Computed values

SevenNet-l3i5 (machine-learned potential) run on MgCd4S3Se2 (space group Cm), point defect Hg(Cd) (site 4 of 4), 1 in 16 finished: substitution energy = 1.01 eV
HISS run on Sr2Rh4BiSb3 (space group C222), neutral Sb vacancy (5-fold site), 30-atom cell finished: density of states within about 0.4 eV of the Fermi level = 0.422 states/eV per atom